Calculated properties

## monoclinic HfTi2Ni4As4 [Pm]
r²SCAN results
plasma energy ħω_p: 1.16 eV
root-mean-square Fermi velocity: 1.95 ×10⁵ m/s
figure of merit ρ0λ: 77.1 ×10⁻¹⁶ Ω m²
ωp,min: 1.01 eV
largest principal value of ωp: 1.28 eV
resistivity–mean free path product along the best axis: 65.9 ×10⁻¹⁶ Ω m²

## tetragonal Ba2Pt3AuSb4 [P-4m2]
r2SCAN+rVV10 results
density ρ: 10.5 g/cc

## monoclinic Rb3AuHCl [P2_1/m]
r2SCAN+rVV10 results
conduction-band density-of-states effective mass: 0.71 m_0
effective density of states at the conduction band edge at 300 K: 1.5e+19 per cm³
energy distance from the lowest conduction band to the next: 0.30 eV
hole mass: 6.6 m_0
density-of-states mass md* for holes: 13 m_0
effective density of states for holes at T = 300 K: 1.2e+21 per cm³

## tetragonal BaLa2Mg3 [P4/mmm]
r²SCAN results
reflectance dip wavelength: 600 nm
R at the reflectance dip: 54 %

## tetragonal Ni15ZnAl4 [P4/mmm]
r²SCAN results
cell volume per atom: 11.0 Å³/atom

## monoclinic Y6InGe2Te3 [C2/m]
r2SCAN+rVV10 results
L* (CIELAB colour): 65
CIELAB a*: 2
yellowness (b*): 0.00
C*: 2

## cubic LiTCB [P-43m]
r2SCAN shifted to the HSE06 gap results
direct absorption edge (α = 10 μm⁻¹): 8.16 eV
coefficient of direct absorption for 589 nm light: 0.00 per μm
maximum theoretical PV efficiency for a 0.5-micrometer-thick absorber (direct absorption only): 0.0 %

## tetragonal Pd7Bi2 [P4_2/mnm]
r²SCAN results
product of resistivity and electron mean free path along the least favourable axis: 18.9 ×10⁻¹⁶ Ω m²

## Sc2Zr3N4 [P-3m1]
r²SCAN results
calculated energy band gap: 0.00 eV

## tetragonal Ba2Au4InAl3 [P-4m2]
r²SCAN results
plasma energy ħω_p: 4.40 eV
root-mean-square Fermi velocity: 5.60 ×10⁵ m/s
figure of merit ρ0λ: 15.8 ×10⁻¹⁶ Ω m²
ωp,min: 3.45 eV
largest principal value of ωp: 4.81 eV
resistivity–mean free path product along the best axis: 12.7 ×10⁻¹⁶ Ω m²

## monoclinic K2In2GeO6 [C2/m]
r2SCAN shifted to the HSE06 gap results
n(589 nm, E ⊥ ab): 1.76
n (E ∥ b, λ = 589 nm): 1.85
index of refraction along a at a wavelength of 589 nm: 1.85

## tetragonal Mn4NiAl5 [P4/mmm]
r²SCAN results
PDOS(EF) of manganese 3d orbitals per eV per atom of Mn: 0.51
PDOS(EF) of nickel 3d orbitals per eV per atom of Ni: 0.43
PDOS(EF) of aluminum 3p orbitals per eV per atom of Al: 0.20

## CrAsTe [Pca21]
r²SCAN results
electron effective mass m*: 1.20 m_0

## orthorhombic ScCoSi2 [Immm]
r²SCAN results
unscreened Drude plasma frequency ħω_p: 3.09 eV
smallest principal value of unscreened ħω_p: 2.00 eV
lowest plasmon frequency: 18.66 eV
solar absorptance αs (opaque): 49 %
visible transmittance T_vis at a film thickness of 10 nm: 29 %
width of the photon-energy range with hyperbolic dispersion: 0.00 eV

## trigonal In2HfF6 [P-3m1]
r2SCAN+rVV10 results
density ρ: 4.80 g/cc

## orthorhombic KBaVO4 [Pnma]
r²SCAN results
hull distance: 0.0 meV per atom
cohesive energy: 5.58 eV atom⁻¹
density ρ: 4.07 g/cc

## orthorhombic MnVF5·2H2O [Imma]
HSE results
calculated energy band gap: 3.54 eV

## tetragonal VFeRhIr [I-4m2]
r²SCAN results
largest spin magnetic moment in an atom-centered sphere: 3.13 Bohr magnetons

## hexagonal VMnB [P-62m]
r²SCAN results
average net Bader charge per V atom: 1.18 e
average net Bader charge per Mn atom: 0.01 e
average net Bader charge per B atom: -1.18 e

## cubic Ti2CuZn [Fm-3m]
r²SCAN results
average atomic basin volume of titanium from Bader analysis: 11.6 Å^3
average atomic basin volume of copper from Bader analysis: 18.1 Å^3
average atomic basin volume of zinc from Bader analysis: 18.4 Å^3

## Y4SnTe2S [Imma]
r2SCAN+rVV10 results
L* (CIELAB colour): 64
CIELAB a*: -1
yellowness (b*): 1
C*: 1

## Cu2Zn3 [Fdd2]
r²SCAN results
calculated energy band gap: 0.00 eV

## orthorhombic Sc4SiCBi [Cmcm]
r²SCAN results
Sc 3d electron count per atom (filled states): 1.8
occupied Sc 3d band centre relative to EF: -2.62 eV
Si 3p electron count per atom (filled states): 3.5
occupied Si 3p band centre relative to EF: -2.28 eV
C 2p electron count per atom (filled states): 3.5
occupied C 2p band centre relative to EF: -3.19 eV

## Mg18In11 [Cm]
r²SCAN results
average net Bader charge per Mg atom: 1.19 e
average net Bader charge per In atom: -1.87 e

## Sr2RhPdAl4 [Amm2]
r²SCAN results
Rh 4d electron count per atom (filled states): 8.6
occupied Rh 4d band centre relative to EF: -2.63 eV
Pd 4d electron count per atom (filled states): 9.4
occupied Pd 4d band centre relative to EF: -3.83 eV
Al 3p electron count per atom (filled states): 2.4
occupied Al 3p band centre relative to EF: -2.59 eV

## Pd5Pt [Cmmm]
r²SCAN results
unscreened Drude plasma frequency ħω_p: 6.57 eV
smallest principal value of unscreened ħω_p: 6.47 eV
lowest plasmon frequency: 7.65 eV
plasmonic figure of merit −ε′/ε″ at 633 nm: 0.99
solar absorptance αs (opaque): 23 %
visible transmittance T_vis at a film thickness of 10 nm: 21 %

## TiO2 [Pbcn]
r²SCAN results
Ti 3d electron count per atom (filled states): 1.9
occupied Ti 3d band center relative to the valence band maximum: -3.47 eV
O 2p electron count per atom (filled states): 4.9
occupied O 2p band center relative to the valence band maximum: -2.62 eV

## monoclinic Ba2CaNpS6 [P2_1/c]
r2SCAN+rVV10 results
occupied S 3p band center relative to the valence band maximum: -1.48 eV

## monoclinic BaLaAlSe4 [P2_1/m]
r2SCAN+rVV10 results
remark: elastically unstable
elastic tensor component C46: -5.4 GPa

## orthorhombic Sr2FeIr2 [Immm]
r²SCAN results
average net Bader charge per Sr atom: 1.29 e
average net Bader charge per Fe atom: 0.16 e
average net Bader charge per Ir atom: -1.37 e

## Zr2TcIr [Fm-3m]
r²SCAN results
imaginary part of the dielectric constant due to interband transitions at 0.5 eV: 38
imaginary part of the dielectric constant due to interband transitions at 0.75 eV: 33
imaginary part of the dielectric constant due to interband transitions at 1 eV: 26
imaginary part of the dielectric constant due to interband transitions at 1.25 eV: 23
imaginary part of the dielectric constant due to interband transitions at 1.5 eV: 24
imaginary part of the dielectric constant due to interband transitions at 2 eV: 28

## tetragonal ZrZnGe [I4/mmm]
r²SCAN results
average net Bader charge per Zr atom: 1.42 e
average net Bader charge per Zn atom: -0.09 e
average net Bader charge per Ge atom: -1.33 e